At the HSE06 hybrid DFT level, C replacing O neighboring C replacing O in monoclinic zirconium dioxide (charge -1, spin 1/2, on the O site with 4 Zr at a mean 2.21 Å and the O site with 3 Zr at a mean 2.09 Å, about C1 symmetry, nucleus: O with 3 Zr at 2.03 to 2.16 Å, 2.99 Å from the atom with the most spin) (remark: this charge is never the stable one) shows an isotropic ¹⁷O hyperfine constant A_iso of -4.50 MHz, an anisotropic ¹⁷O hyperfine coupling constant b (A∥ = a + 2b) of -3.31 MHz, a nuclear quadrupole coupling constant of ¹⁷O of -0.54 MHz, an EFG asymmetry parameter η of 0.78, a N↑ − N↓ in the atom's Voronoi cell of 0.028 electrons and a s contribution to the site's PAW-sphere spin magnetisation of 0.001 electrons.
At the PBEsol on HSE06 geometries level, Hf replacing Al neighboring a vacancy on the Al sublattice in α-aluminum oxide (charge +1, spin 3/2, about C1 symmetry, nucleus: O with 4 Al at 1.87 to 1.99 Å, 4.85 Å from the atom with the most spin) (remark: the ground state is unsure) shows an isotropic ¹⁷O hyperfine constant A_iso of -6.93 MHz, an anisotropic ¹⁷O hyperfine coupling constant b (A∥ = a + 2b) of -8.71 MHz, a nuclear quadrupole coupling constant of ¹⁷O of 3.10 MHz and a N↑ − N↓ in the atom's Voronoi cell of 0.159 electrons.